cubic Y2O3, v_O-v_Y associate, charge -2, spin 1/2, on the Y site with 6 O at a mean 2.28 Å, about C1 symmetry, nucleus: Y with 5 O at 2.20 to 2.35 Å, with the most spin
functional: DFT-HSE06
remark: hardly checked against measurements for such a metal; the orbital term is left out, and may be large; the isotropic part lacks core polarization
⁸⁹Y principal hyperfine coupling constant (smallest in magnitude): -92.4 MHz
intermediate-magnitude principal value of the ⁸⁹Y hyperfine tensor: -93.2 MHz
largest-magnitude principal value of the ⁸⁹Y hyperfine tensor: -109 MHz